Calculated properties

Q: What does PBEsol give for Co2Pd9Au [P4/mmm, #123]?
A: The lattice parameter a is 3.840 angstrom and the lattice parameter c is 11.56 angstrom.

Task: estimate the r2SCAN result for CaSc2MoO6 [R3, #146].
Answer: lattice parameter a 5.415 angstrom and lattice parameter c 14.42 angstrom

Task: estimate the r2SCAN result for Rh substituting for Pd in A15 V3Pd [Pm-3n] (1 in 8).
Answer: lattice parameter a 4.776 angstrom, ⟨d⟩ from the doped site to its 12 NNs 2.650 angstrom and atomic volume change ΔΩ/Ω0 -0.281 %

Q: What does r2SCAN+rVV10 give for W2SSeTe2 [P3m1]?
A: The lattice parameter a is 3.380 angstrom and the lattice parameter c is 13.56 angstrom.

Task: estimate the r2SCAN result for a Cu dopant on a Cd site in CdGe2O5 [P-1, #2] (sublattice concentration 1/4).
Answer: lattice parameter a 5.270 angstrom, b-axis lattice constant 5.513 angstrom, lattice parameter c 6.946 angstrom, ⟨d⟩ from the doped site to its 8 NNs 2.415 angstrom and atomic volume change ΔΩ/Ω0 -1.997 %

Q: What does r2SCAN give for Pb substituting for Al in Zr2ZnAl [I4/mmm] (1 in 8)?
A: The lattice parameter a is 4.350 angstrom, the lattice parameter c is 8.060 angstrom, the ⟨d⟩ from the doped site to its 12 NNs is 3.066 angstrom and the atomic volume change ΔΩ/Ω0 is 1.405 %.

Q: What does r2SCAN give for a Bi dopant on an Ag site in Ag2InSnTe4 [I-42m, #121] (sublattice concentration 1/8)?
A: The lattice parameter a is 6.707 angstrom, the lattice parameter c is 12.98 angstrom, the ⟨d⟩ from the doped site to its 4 NNs is 3.048 angstrom and the atomic volume change ΔΩ/Ω0 is 3.815 %.

Task: estimate the r2SCAN result for an Y dopant on a Sr site in Sr2ScPd7P3 [I-4m2, #119] (sublattice concentration 1/4).
Answer: lattice parameter a 4.137 angstrom, lattice parameter c 26.79 angstrom, ⟨d⟩ from the doped site to its 15 NNs 3.167 angstrom and atomic volume change ΔΩ/Ω0 -1.313 %

Q: What does r2SCAN+D3(BJ) give for HfNbS2Te2 [P2/m, #10]?
A: The lattice parameter a is 6.307 angstrom, the b-axis lattice constant is 3.585 angstrom, the lattice parameter c is 6.556 angstrom, the ρ_calc is 6.651 g/cm³, the mean nearest-neighbor separation is 2.606 angstrom and the lattice parameter β (conventional cell) is 95.85 °.

Q: What does r2SCAN+D3(BJ) give for TiSn4S9Se [Cm, #8]?
A: The lattice parameter a is 13.41 angstrom, the b-axis lattice constant is 3.627 angstrom, the lattice parameter c is 14.01 angstrom, the ρ_calc is 4.342 g/cm³, the mean nearest-neighbor separation is 2.532 angstrom and the lattice parameter β (conventional cell) is 92.44 °.

Q: What does r2SCAN give for a Fe dopant on a Pb site in tetragonal PbTiO3 [P4mm, #99] (sublattice concentration 1/8)?
A: The lattice parameter a is 3.841 angstrom, the lattice parameter c is 4.487 angstrom, the ⟨d⟩ from the doped site to its 8 NNs is 2.480 angstrom and the atomic volume change ΔΩ/Ω0 is -0.050 %.

Task: estimate the r2SCAN result for a Ni dopant on a Cu site in Cu2Al3 [P-3m1, #164] (sublattice concentration 1/12).
Answer: lattice parameter a 4.097 angstrom, lattice parameter c 4.971 angstrom, ⟨d⟩ from the doped site to its 11 NNs 2.571 angstrom and atomic volume change ΔΩ/Ω0 -0.574 %

Task: estimate the HSE06 result for a Se dopant on an O site (site 3 of 6) in ZnIn2VO6 [P1, #1] (sublattice concentration 1/18).
Answer: lattice parameter a 5.258 angstrom, b-axis lattice constant 5.400 angstrom, lattice parameter c 5.877 angstrom, ⟨d⟩ from the doped site to its 4 NNs 2.498 angstrom and atomic volume change ΔΩ/Ω0 8.007 %

Task: estimate the r2SCAN result for a Bi dopant on a Ge site in Ti3Ge [I4/mmm, #139] (sublattice concentration 1/9).
Answer: lattice parameter a 3.903 angstrom, lattice parameter c 8.591 angstrom, ⟨d⟩ from the doped site to its 12 NNs 2.942 angstrom and atomic volume change ΔΩ/Ω0 1.871 %

Q: What does r2SCAN give for CaLaAuSn [F-43m, #216]?
A: The lattice parameter a is 7.638 angstrom.

Q: What does PBEsol give for an O dopant on a Cl site (next to 2 Mn) in Fr2MnCl4 [I4/mmm, #139] (sublattice concentration 1/16)?
A: The lattice parameter a is 5.078 angstrom, the lattice parameter c is 16.83 angstrom, the ⟨d⟩ from the doped site to its 2 NNs is 1.810 angstrom and the atomic volume change ΔΩ/Ω0 is -1.486 %.

Task: estimate the HSE06 result for MgZn2Te3 [I-4m2].
Answer: lattice parameter a 4.410 angstrom, lattice parameter c 18.86 angstrom, ρ_calc 4.871 g/cm³, mean nearest-neighbor separation 2.691 angstrom and minimum atomic pair distance r_min 2.673 angstrom

Task: estimate the r2SCAN result for an Al dopant on a B site in MoB3 [R-3m, #166] (sublattice concentration 1/24).
Answer: lattice parameter a 5.301 angstrom, lattice parameter c 9.372 angstrom, ⟨d⟩ from the doped site to its 3 NNs 2.001 angstrom and atomic volume change ΔΩ/Ω0 3.513 %

Q: What does r2SCAN give for a Pd dopant on a Fe site (next to 8 Fe) in D03 Fe3Ga (sublattice concentration 1/24)?
A: The lattice parameter a is 5.824 angstrom, the ⟨d⟩ from the doped site to its 8 NNs is 2.569 angstrom and the atomic volume change ΔΩ/Ω0 is 1.512 %.

Q: What does r2SCAN give for Ga at a substitutional site in α-Ti [P6_3/mmc, #194] (doped with 5.56% gallium)?
A: The lattice parameter a is 2.920 angstrom, the lattice parameter c is 4.627 angstrom, the ⟨d⟩ from the doped site to its 12 NNs is 2.855 angstrom and the atomic volume change ΔΩ/Ω0 is -1.248 %.

Q: What does r2SCAN give for Br substituting for S in MgCd2HgS4 [I-42m] (1 in 16)?
A: The lattice parameter a is 5.883 angstrom, the lattice parameter c is 11.77 angstrom, the ⟨d⟩ from the doped site to its 4 NNs is 2.871 angstrom and the atomic volume change ΔΩ/Ω0 is 2.633 %.

Task: estimate the r2SCAN result for Sc3Rh [Pnma, #62].
Answer: lattice parameter a 6.639 angstrom, b-axis lattice constant 8.469 angstrom, lattice parameter c 6.069 angstrom, ρ_calc 4.629 g/cm³, mean nearest-neighbor separation 2.611 angstrom and minimum atomic pair distance r_min 2.578 angstrom

Task: estimate the r2SCAN result for TiNbGaAl [Pmmm, #47].
Answer: lattice parameter a 3.908 angstrom, b-axis lattice constant 4.009 angstrom and lattice parameter c 4.086 angstrom

Q: What does r2SCAN give for Cl substituting for N (next to 3 Nb and 3 Ta) in TaNb2CN2 [P-6m2] (1 in 16)?
A: The lattice parameter a is 3.021 angstrom, the lattice parameter c is 16.75 angstrom, the ⟨d⟩ from the doped site to its 6 NNs is 2.384 angstrom and the atomic volume change ΔΩ/Ω0 is 2.104 %.